We ran collision-limit rate theory on ωB97M-V//ωB97X-D3(BJ) on the gas-phase reaction YCl3 + CH3OH → Y(CH3O)Cl2 + HCl (remark: this method missed its lab check on rates; no saddle was found, and the real rate may be far lower; the pair may be trapped as a complex) and found that its log10 of an upper bound on the rate constant in cm³ molecule⁻¹ s⁻¹ (100 °C, high-pressure limit) is -13.5, its log10 of an upper bound on the rate constant in cm³ molecule⁻¹ s⁻¹ (200 °C, high-pressure limit) is -12.6, its log10 of an upper bound on the rate constant in cm³ molecule⁻¹ s⁻¹ (300 °C, high-pressure limit) is -12.0 and its log10 of an upper bound on the rate constant in cm³ molecule⁻¹ s⁻¹ (400 °C, high-pressure limit) is -11.6.
When gas-phase ligand exchange between SnCl2 and In(CH3)3 to form Sn(CH3)Cl and In(CH3)2Cl is calculated with collision-limit rate theory on CCSD(T)//ωB97X-D3(BJ) (remark: not checked against measurements; no saddle was found, and the real rate may be far lower), the log10 of an upper bound on the rate constant in cm³ molecule⁻¹ s⁻¹ (100 °C, high-pressure limit) is -9.7, the log10 of an upper bound on the rate constant in cm³ molecule⁻¹ s⁻¹ (200 °C, high-pressure limit) is -9.6, the log10 of an upper bound on the rate constant in cm³ molecule⁻¹ s⁻¹ (300 °C, high-pressure limit) is -9.6 and the log10 of an upper bound on the rate constant in cm³ molecule⁻¹ s⁻¹ (400 °C, high-pressure limit) is -9.6.
We ran collision-limit rate theory on r2SCAN-D4//ωB97X-D3(BJ) on the gas-phase protolysis HfF4 + CH3CH2OH → Hf(CH3CH2O)F3 + HF (remark: the same calculation in ωB97M-V missed its lab check on rates; no saddle was found, and the real rate may be far lower) and found that its log10 of an upper bound on the rate constant in cm³ molecule⁻¹ s⁻¹ (100 °C, high-pressure limit) is -13.8, its log10 of an upper bound on the rate constant in cm³ molecule⁻¹ s⁻¹ (200 °C, high-pressure limit) is -12.9, its log10 of an upper bound on the rate constant in cm³ molecule⁻¹ s⁻¹ (300 °C, high-pressure limit) is -12.3 and its log10 of an upper bound on the rate constant in cm³ molecule⁻¹ s⁻¹ (400 °C, high-pressure limit) is -11.9.
We ran collision theory for hard spheres 5 Å across on the gas-phase abstraction Al(N(CH3)2)3 + F → Al(CH3NCH2)(N(CH3)2)2 + HF (remark: not checked against measurements; no saddle was found, and the real rate may be far lower; the pair may be trapped as a complex) and found that its log10 of an upper bound on the rate constant in cm³ molecule⁻¹ s⁻¹ (100 °C, high-pressure limit) is -9.3, its log10 of an upper bound on the rate constant in cm³ molecule⁻¹ s⁻¹ (200 °C, high-pressure limit) is -9.2, its log10 of an upper bound on the rate constant in cm³ molecule⁻¹ s⁻¹ (300 °C, high-pressure limit) is -9.2 and its log10 of an upper bound on the rate constant in cm³ molecule⁻¹ s⁻¹ (400 °C, high-pressure limit) is -9.1.
We ran collision-limit rate theory on PBE0-D3(BJ)//ωB97X-D3(BJ) on the gas-phase reaction Ru(OH)Cl(CO)3 + H2O → Ru(OH)2(CO)3 + HCl (remark: the same calculation in ωB97M-V missed its lab check on rates; no saddle was found, and the real rate may be far lower) and found that its log10 of an upper bound on the rate constant in cm³ molecule⁻¹ s⁻¹ (100 °C, high-pressure limit) is -22.0, its log10 of an upper bound on the rate constant in cm³ molecule⁻¹ s⁻¹ (200 °C, high-pressure limit) is -19.3, its log10 of an upper bound on the rate constant in cm³ molecule⁻¹ s⁻¹ (300 °C, high-pressure limit) is -17.5 and its log10 of an upper bound on the rate constant in cm³ molecule⁻¹ s⁻¹ (400 °C, high-pressure limit) is -16.2.
We ran collision-limit rate theory on ωB97M-V//ωB97X-D3(BJ) on gas-phase ligand exchange between WH3Cl3 and BH3 to form WH4Cl2 and BH2Cl (remark: not checked against measurements; no saddle was found, and the real rate may be far lower; the path was sought to a higher form of the product, so it may be slower) and found that its log10 of an upper bound on the rate constant in cm³ molecule⁻¹ s⁻¹ (100 °C, high-pressure limit) is -9.3, its log10 of an upper bound on the rate constant in cm³ molecule⁻¹ s⁻¹ (200 °C, high-pressure limit) is -9.3, its log10 of an upper bound on the rate constant in cm³ molecule⁻¹ s⁻¹ (300 °C, high-pressure limit) is -9.2 and its log10 of an upper bound on the rate constant in cm³ molecule⁻¹ s⁻¹ (400 °C, high-pressure limit) is -9.2.
When the gas-phase reaction HfF4 + H2O2 → Hf(OOH)F3 + HF is calculated with collision-limit rate theory on PW6B95-D3(BJ)//ωB97X-D3(BJ) (remark: the same calculation in ωB97M-V missed its lab check on rates; no saddle was found, and the real rate may be far lower), the log10 of an upper bound on the rate constant in cm³ molecule⁻¹ s⁻¹ (100 °C, high-pressure limit) is -13.5, the log10 of an upper bound on the rate constant in cm³ molecule⁻¹ s⁻¹ (200 °C, high-pressure limit) is -12.6, the log10 of an upper bound on the rate constant in cm³ molecule⁻¹ s⁻¹ (300 °C, high-pressure limit) is -12.0 and the log10 of an upper bound on the rate constant in cm³ molecule⁻¹ s⁻¹ (400 °C, high-pressure limit) is -11.6.
We ran collision theory for hard spheres 5 Å across on the gas-phase insertion Al(CH3CH(CH3)O)(CH3)2 + GeH2 → Al(CH3CH(CH3)O)(GeH2CH3)(CH3) (remark: not checked against measurements; no saddle was found, and the real rate may be far lower; may be far slower at low pressure) and found that its log10 of an upper bound on the rate constant in cm³ molecule⁻¹ s⁻¹ (100 °C, high-pressure limit) is -9.5, its log10 of an upper bound on the rate constant in cm³ molecule⁻¹ s⁻¹ (200 °C, high-pressure limit) is -9.4, its log10 of an upper bound on the rate constant in cm³ molecule⁻¹ s⁻¹ (300 °C, high-pressure limit) is -9.4 and its log10 of an upper bound on the rate constant in cm³ molecule⁻¹ s⁻¹ (400 °C, high-pressure limit) is -9.4.
We ran collision-limit rate theory on PBE0-D3(BJ)//ωB97X-D3(BJ) on the gas-phase reaction Nb(CH3O)3F2 + CH3OH → Nb(CH3O)4F + HF (remark: the same calculation in ωB97M-V missed its lab check on rates; no saddle was found, and the real rate may be far lower; a second search found a slower path, over a saddle) and found that its log10 of an upper bound on the rate constant in cm³ molecule⁻¹ s⁻¹ (100 °C, high-pressure limit) is -13.9, its log10 of an upper bound on the rate constant in cm³ molecule⁻¹ s⁻¹ (200 °C, high-pressure limit) is -13.1, its log10 of an upper bound on the rate constant in cm³ molecule⁻¹ s⁻¹ (300 °C, high-pressure limit) is -12.6 and its log10 of an upper bound on the rate constant in cm³ molecule⁻¹ s⁻¹ (400 °C, high-pressure limit) is -12.2.